Calculated properties

compound  symmetry  system  functional  true shear stress τ at γ = 1.4% [GPa]  true shear stress τ at γ = 3.5% [GPa]  true shear stress τ at γ = 7% [GPa]  true shear stress τ at γ = 10.5% [GPa]  true shear stress τ at γ = 14% [GPa]  true shear stress τ at γ = 17.5% [GPa]
WSi2  I4/mmm, tetragonal  C11b phase, sheared on the (110) plane in the [1-11] direction at a fixed hydrostatic pressure of −2 GPa, remaining stresses relaxed, stress and strain measured from the hydrostatically loaded crystal  RPBE  2.50  6.18  11.8  16.6  20.5  23.4